First-principles data

| Compound | Space group | System | Theory | Remark | Result |
|---|---|---|---|---|---|
| Al3O3N in the amorphous state | - | reaction Al-N + H2 → Al-H + H-N of one molecule with one Al-N bond, at one 1.92 Å bond picked for a low transition state, with the attacked Al bonded to 1 O and 3 N, and the leaving N to 4 Al at angles of 101°, 106° and 133° to the bond, with the molecule beside it, before it reacts | r²SCAN+rVV10 | a learned potential made the glass | Bader charge of the attacked Al 2.42 e; Bader charge of the leaving N -2.39 e; Bader charge of the molecule's attacking H -0.03 e; Bader charge of the transferred H -0.02 e |
| aqueous cleavage of the Si-O bond of Si-OH at a corner of the cage Si4O6, whose other corners bear H (a cluster model of SiO2) by HF2⁻ | - | 3 additional explicit water molecules, 1 M etchant, associative mechanism | r²SCAN-D4/SMD//B3LYP-D4 | this method missed its lab check | Gibbs energy of the first transition state relative to the separated reactants (Si-F forms, 25 °C) 27.8 kJ/mol; Gibbs energy of the first intermediate relative to the separated reactants (adduct, 25 °C) 0.5 kJ/mol; Gibbs energy of the second transition state relative to the separated reactants (Si-F forms and 3 H transfers, 25 °C) 18.7 kJ/mol; Gibbs energy of the second intermediate relative to the separated reactants (adduct, 25 °C) -30.3 kJ/mol; Gibbs energy of the third transition state relative to the separated reactants (Si-O breaks, 25 °C) -0.7 kJ/mol |
| AbC AbC-stacked HfSSe/SnS2 heterobilayer with HfSSe on top, ordered Se-Hf-S from the bottom | - | anion positions in capital letters, lowest plane first, strained to remove the lattice mismatch | HSE06 on r²SCAN+rVV10 geometries | not checked against measurements | valence band maximum relative to the vacuum above (at Γ) -6.313 eV; share of the valence band maximum on layer 1 from the bottom 0.00 %; share of the valence band maximum on layer 2 from the bottom 100 %; conduction band minimum relative to the vacuum above (at M) -4.986 eV; share of the conduction band minimum on layer 1 from the bottom 55 %; share of the conduction band minimum on layer 2 from the bottom 45 % |
| 4H-SiC | P63mc | interstitial Ni, 4H polytype, charge +1, 1 unpaired electron, no free-carrier scattering, 1e20 defects/cm³ | r²SCAN + T-matrix and Boltzmann transport | this method missed its lab check on dopants that give free carriers; the defect's scattering is probably a little low; leaves out scattering by the defect's spin or reorientation; rough, as its electronic state depends on the k-points | mean phonon-defect scattering rate (2 THz) 0.86 ns⁻¹; mean phonon-defect scattering rate (3 THz) 99 ns⁻¹; mean phonon-defect scattering rate (4 THz) 110 ns⁻¹; mean phonon-defect scattering rate (6 THz) 150 ns⁻¹; mean phonon-defect scattering rate (8 THz) 100 ns⁻¹; mean phonon-defect scattering rate (12 THz) 92 ns⁻¹ |
| In2O3 in the amorphous state | - | O atom (bonded to 3 In; 3.56 Å from the defect) at interstitial H (charge -1; as a hydroxyl; nearest metals In at 2.5 Å, In at 2.7 Å, In at 2.9 Å, In at 2.9 Å and In at 3.1 Å) | r2SCAN | such values missed their lab check; a learned potential made the glass; the structure isn't a minimum in HSE06; it may ionize in a larger cell; metals trap two of the electrons, and in HSE06 such forms are almost never as stable as charge +1 | quadrupole coupling C_Q of ¹⁷O 5.62 MHz; field-gradient asymmetry η 0.14 |
| NbP | I41md | free-standing 0.67 nm thick (100) film, 4 atomic layers, with 2.6 O atoms/nm² adsorbed in an ordered layer on the top face | PBEsol on rescaled r²SCAN geometries | this method missed its lab check on elements' work functions | work function (mean of the top and bottom faces) 4.77 eV |
| wurtzite AlN | P6_3mc | Si_Al-Ti_Al, charge -1, spin 3/2, about C1 symmetry, nucleus: Ti with 4 N at 2.07 to 2.24 Å, part of the defect and with the most spin | HSE06 | transition-metal guests' couplings missed their lab check; the orbital term is left out, and may be large | axial ⁴⁷Ti hyperfine coupling b (A∥ = a + 2b) -1.82 MHz |
| clean Si(001)-2×1 | - | band of the antisymmetric Ge-H stretch of GeH2 bonded to two Ge (one mode per cell) at the reacting site after the step Ge2H6(g) → Ge2H5* + H* (at neighbouring atoms of two dimers in one row (bare Si and bare Ge)), 2.4 nm² cell | PBEsol | the product may have lower forms | mean length of the stretching bonds 1.536 Å |